DFT results

We ran rev-vdW-DF2 on the strontium platinum germanide SrPtGe₃ (space group I4mm, No. 107) (at 5 GPa) and found that its density of states within about 0.2 eV of the Fermi level is 0.318 states/eV per atom. When Ti₂VSiC₄ (space group P3m1, No. 156) (-1.5% strain along the [112̄0] axis, no transverse cell relaxation) is calculated with PBEsol, the density of states within about 0.2 eV of the Fermi level is 0.349 states/eV per atom, the energy relative to the unstrained cell is 2.601 meV/atom and the uniaxial stress, positive in tension is -4.790 GPa. When L12 Al₃Nb is calculated with LDA, the density of states within about 0.2 eV of the Fermi level is 0.557 states/eV per atom and the mean Fermi velocity is 5.290 10⁵ m/s. When the yttrium rhodium carbide YRhC₂ (space group Amm2, No. 38) (uniaxially strained by -1% along [010]) is calculated with LDA+SOC, the density of states within about 0.2 eV of the Fermi level is 0.203 states/eV per atom. We ran r²SCAN on Sr2AgSn3 (space group Cm) and found that its density of states within about 0.2 eV of the Fermi level is 0.452 states/eV per atom, its Drude plasma energy (mean over directions) is 3.068 eV and its resistivity times mean free path, ρλ (mean over directions) is 25.95 10⁻¹⁶ Ω m². When BaRh2Sn (space group R-3m) is calculated with SG4, the density of states within about 0.2 eV of the Fermi level is 0.731 states/eV per atom and the mean Fermi velocity is 4.027 10⁵ m/s. When RuAl₄ intermetallic (space group P6̄m2, No. 187) (with the lattice vectors of AgAl₄) is calculated with rSCAN, the density of states within about 0.2 eV of the Fermi level is 0.473 states/eV per atom. When Zr2Nb4C3 (space group P-3m1) (on the lattice of Ti2Nb4C3) is calculated with r2SCAN+SOC, the density of states within about 0.2 eV of the Fermi level is 0.643 states/eV per atom. When YScGa (space group P4/nmm) is calculated with vdW-DF-cx, the density of states within about 0.2 eV of the Fermi level is 1.524 states/eV per atom. We ran HSE06+D3(BJ) on Pt₂TiSe₄Te₂ (space group P3̄m1, No. 164) (uniaxially strained by -2% along [112̄0]) and found that its density of states within about 0.2 eV of the Fermi level is 0.164 states/eV per atom, its spin polarisation near the Fermi level is 55.26 %, its largest spin moment on one atom is 0.291 μB, its energy relative to the unstrained cell is 1.938 meV/atom and its uniaxial stress, positive in tension is -2.300 GPa. We ran LDA on the vanadium indium oxide VInO₂ (space group R3̄m, No. 166) and found that its density of states within about 0.2 eV of the Fermi level is 0.764 states/eV per atom, its mean Fermi velocity is 2.501 10⁵ m/s and its largest spin moment on one atom is 0.000 μB. We ran SG4 on Ni5PTe2 (space group I4/mmm) (on the lattice of Ni5AsTe2) and found that its density of states within about 0.2 eV of the Fermi level is 0.711 states/eV per atom. We ran WC on Co₂AgAl intermetallic (space group P3m1, No. 156) (uniaxially strained by +2% along [11̄00]) and found that its density of states within about 0.2 eV of the Fermi level is 0.793 states/eV per atom, its mean Fermi velocity is 2.950 10⁵ m/s, its spin polarisation near the Fermi level is -47.96 % and its largest spin moment on one atom is 1.842 μB. When Ni₇Hg intermetallic (space group Fm3̄m, No. 225) is calculated with HSE06, the density of states within about 0.2 eV of the Fermi level is 0.280 states/eV per atom, the spin polarisation near the Fermi level is -6.99 % and the largest spin moment on one atom is 1.027 μB. When CuHfSn intermetallic (space group P6₃mc, No. 186) is calculated with TM, the density of states within about 0.2 eV of the Fermi level is 0.359 states/eV per atom. We ran vdW-DF-C09 on ScAg2Zn3 (space group P6/mmm) (on the lattice of ScPd2Zn3) and found that its density of states within about 0.2 eV of the Fermi level is 0.436 states/eV per atom. When TiGaN2 (space group R3m) is calculated with r2SCAN+SOC, the density of states within about 0.2 eV of the Fermi level is 0.318 states/eV per atom. When L12 Rh₃Ta (uniaxially strained by -1.2% along [001]) is calculated with TM, the density of states within about 0.2 eV of the Fermi level is 0.503 states/eV per atom, the mean Fermi velocity is 5.361 10⁵ m/s, the energy relative to the unstrained cell is 2.251 meV/atom and the uniaxial stress, positive in tension is -4.030 GPa. When Mg5Ti3 (space group I4/mmm) is calculated with r²SCAN, the density of states within about 0.2 eV of the Fermi level is 1.171 states/eV per atom. When Ta2W2Ag (space group I4/mmm) is calculated with LDA, the density of states within about 0.2 eV of the Fermi level is 0.888 states/eV per atom. We ran TM on Sn₅S₂Se₂Te (space group R3m, No. 160) (with the lattice vectors of Ge₅S₂Se₂Te) and found that its density of states within about 0.2 eV of the Fermi level is 0.186 states/eV per atom. When MgTiPdIn intermetallic (space group F4̄3m, No. 216) is calculated with rSCAN, the density of states within about 0.2 eV of the Fermi level is 0.511 states/eV per atom and the mean Fermi velocity is 4.022 10⁵ m/s. When Zr₃MoRh₂ intermetallic (space group P4/mmm, No. 123) is calculated with r²SCAN, the density of states within about 0.2 eV of the Fermi level is 0.619 states/eV per atom, the Drude plasma energy (mean over directions) is 4.327 eV, the Drude plasma energy (in the basal plane) is 4.535 eV, the Drude plasma energy (along c) is 3.877 eV, the resistivity times mean free path, ρλ (mean over directions) is 12.61 10⁻¹⁶ Ω m² and the resistivity times mean free path, ρλ (in the basal plane) is 10.96 10⁻¹⁶ Ω m². When LaCuZn₂ intermetallic (space group R3m, No. 160) is calculated with rMS-RPBEl, the density of states within about 0.2 eV of the Fermi level is 0.745 states/eV per atom and the mean Fermi velocity is 3.960 10⁵ m/s. We ran TM on ScZrRhCu intermetallic (space group F4̄3m, No. 216) (at 3 GPa) and found that its density of states within about 0.2 eV of the Fermi level is 0.734 states/eV per atom and its mean Fermi velocity is 3.975 10⁵ m/s. When Y₂RuNi intermetallic (space group P4/mmm, No. 123) is calculated with r2SCAN+rVV10, the density of states within about 0.2 eV of the Fermi level is 0.433 states/eV per atom, the Drude plasma energy (mean over directions) is 3.915 eV, the Drude plasma energy (in the basal plane) is 3.382 eV, the Drude plasma energy (along c) is 4.808 eV, the resistivity times mean free path, ρλ (mean over directions) is 18.75 10⁻¹⁶ Ω m² and the resistivity times mean free path, ρλ (in the basal plane) is 25.24 10⁻¹⁶ Ω m². When the chromium nitride Cr₄N (space group Cmmm, No. 65) is calculated with WC, the density of states within about 0.2 eV of the Fermi level is 1.112 states/eV per atom. We ran HSE06 on TaTi3Si4 (space group Pm) and found that its density of states within about 0.2 eV of the Fermi level is 0.373 states/eV per atom. We ran r²SCAN on the barium zinc silver germanide BaZn₂AgGe (space group I4mm, No. 107) and found that its density of states within about 0.2 eV of the Fermi level is 0.368 states/eV per atom, its Drude plasma energy (mean over directions) is 4.811 eV, its Drude plasma energy (in the basal plane) is 4.732 eV, its Drude plasma energy (along c) is 4.966 eV, its resistivity times mean free path, ρλ (mean over directions) is 16.12 10⁻¹⁶ Ω m² and its resistivity times mean free path, ρλ (in the basal plane) is 15.41 10⁻¹⁶ Ω m². When CrGa (space group P213) is calculated with PBEsol (remark: not the ground state; doubtful), the density of states within about 0.2 eV of the Fermi level is 1.024 states/eV per atom. When MgZrCu intermetallic (space group P4/nmm, No. 129) is calculated with AM05, the density of states within about 0.2 eV of the Fermi level is 0.451 states/eV per atom. When MgZrGa₂ intermetallic (space group P4/mmm, No. 123) is calculated with LDA, the density of states within about 0.2 eV of the Fermi level is 0.287 states/eV per atom, the mean Fermi velocity is 7.497 10⁵ m/s, the shear modulus (Hill average) is 68.06 GPa, the Young's modulus (Hill average) is 166.7 GPa, the elastic constant C11 is 179.3 GPa and the elastic constant C12 is 45.82 GPa.